Simulation summary

Formula  Symmetry  Case  Theory  Isotropic hyperfine interaction with the oxygen-17 nucleus [MHz]  Anisotropic ¹⁷O hyperfine coupling constant b (A∥ = a + 2b) [MHz]  Electric quadrupole interaction constant eQV_zz/h of O-17 [MHz]  net unpaired spin inside the atomic Voronoi polyhedron [electrons]
α-Al2O3  -  Si_Al–Ca_Al pair, charge +2, spin 1, about C1 symmetry, nucleus: O with 3 Al at 1.86 to 1.94 Å, 1 O at 2.13 Å and 1 Ca at 2.14 Å, 5.82 Å from the atom with the most spin  DD-PBE0 on HSE06 geometries  -36.9  -36.6  -6.93  0.435
monoclinic HfO2  P2_1/c  Zr_Hf–Y_Hf pair, charge 0, spin 1/2, about C1 symmetry, nucleus: O with 1 Zr at 1.99 Å, 1 Hf at 2.10 Å and 1 Y at 2.16 Å, 2.9 Å from the atom with the most spin  PBEsol on HSE06 geometries  -3.75  -6.98  -0.96  0.045